First-principles data

Crystal, Space group, System, Method, Remark, Result
Mn₅ZnGa₄, "P4/mmm, no. 123", -, SevenNet-0 (machine-learned potential), -, B0 101 GPa
NbPt₂Se₄STe, "Cm, no. 8", -, DFT (r2SCAN), -, formation energy -0.52 eV atom⁻¹
NbRhCoCu, "F-43m, no. 216", -, PBEsol+SOC, -, average DOS within approximately ±0.2 eV of the Fermi level 0.337 states/eV per atom
C10H10O4Te2, P-1, at 1.5 GPa, rVV10, doubtful: the cell isn't fully relaxed, harmonic average of the effective mass of holes over crystal directions 0.963 m0
InGeSb, P63mc, -, hybrid DFT (HSE06), doubtful: it includes the strain energy of another functional's geometry, formation energy 0.10 eV atom⁻¹
AgGa₂S₃Cl, "Cm, no. 8", -, AK13, -, conduction-band effective mass 0.52 m0
Fe₂NiZnC, "P4/mmm, no. 123", magnetic ordering: UUD, AM05, -, theoretical energy gap 0.00 eV
CsRb₂ReO₄, "I-42m, no. 121", -, MACE-MPA-0 (machine-learned potential), -, B0 32 GPa
Ti8Co3Cu5, P4mm, -, DFT (r2SCAN), -, net magnetization 0.20 μB/atom
TlNbF8, Amm2, on the lattice of ScNbF8, G0W0+BSE, -, refractive index at λ = 589 nm from the Bethe–Salpeter equation 1.737
NiAu2, I4/mmm, -, DFT-PBEsol, doubtful: it relaxed to a cell whose proportions differ from the given one's by over 8%, average DOS within approximately ±0.4 eV of the Fermi level 1.153 states/eV per atom
Ti₂PdNiSi₄, "Pm, no. 6", uniaxial strain ∥ [010]: -3.6%, r2SCAN+rVV10, -, average DOS within approximately ±0.2 eV of the Fermi level 0.381 states/eV per atom; elastic strain energy 4.759 meV/atom; axial stress under uniaxial loading (tensile positive) -1.644 GPa
Sc₄CSb₂, "I4/mmm, no. 139", -, PET-OMat-S (machine-learned potential), -, B0 78 GPa
Rh2RuAl4, R3m, -, DFT (r2SCAN), -, ρ_calc 6.831 g/cm3; average nearest-neighbor distance ⟨dNN⟩ 2.550 angstrom; cell parameter a 2.817 angstrom; c lattice constant 44.02 angstrom; average distance from the Rh site to its 12 nearest neighbors 2.699 angstrom
Ti6CrSb2, Amm2, -, MACE-MPA-0 (machine-learned potential), doubtful: it relaxed to a cell whose proportions differ from the given one's by over 8%; without LO-TO splitting, maximum zone-center phonon frequency (no LO-TO splitting) 232 1/cm
HfZrNi4, P-3m1, -, MACE-MPA-0 (machine-learned potential), -, formation energy -0.45 eV atom⁻¹
PtFe₆Ni₇, "P4/mmm, no. 123", -, HLE17, -, net magnetization 1.50 μB/atom
CoPTe, "P2₁3, no. 198", -, DFT-PBEsol, -, conduction-band effective mass 1.63 m0
YMn₂C₂, "I4/mmm, no. 139", -, DFT-PBEsol, -, ρ_calc 6.470 g/cm3; average nearest-neighbor distance ⟨dNN⟩ 2.121 angstrom; cell parameter a 3.467 angstrom; c lattice constant 9.515 angstrom; average distance from the C site to its 5 nearest neighbors 2.121 angstrom
caesium manganese chloride, "Pm-3m, no. 221", +3% (001) biaxial strain, PBE0, -, largest atomic spin magnetic moment 4.546 μB
Sc₄Si₂N, "I4/mmm, no. 139", -, PET-OMat-S (machine-learned potential), -, polycrystalline shear modulus in the Voigt-Reuss-Hill approximation 59.91 GPa; VRH-averaged elastic modulus E 149.2 GPa; elastic stiffness c11 216.2 GPa; elastic stiffness c12 29.39 GPa; elastic stiffness c13 49.10 GPa; elastic stiffness c33 190.2 GPa
CaAu5Pb2, Immm, -, DFT-PBEsol, -, average DOS within approximately ±0.2 eV of the Fermi level 0.325 states/eV per atom; polycrystalline shear modulus in the Voigt-Reuss-Hill approximation 14.84 GPa; VRH-averaged elastic modulus E 41.69 GPa; νH 0.404; polycrystalline longitudinal elastic wave velocity vl 2.643 km s⁻¹; isotropic aggregate VS 1.059 km s⁻¹
In2Al2Ga2Te5Se, Cm, "+4.5% uniaxial strain along [010], other dimensions held", MACE-MPA-0+D3(BJ) (machine-learned potential), -, elastic strain energy 11.54 meV/atom; axial stress under uniaxial loading (tensile positive) 2.497 GPa
Cr₂ZnN, "P6₃/mmc, no. 194", -, PET-OMat-S (machine-learned potential), doubtful: it relaxed to a cell whose proportions differ from the given one's by over 8%, formation energy -0.24 eV atom⁻¹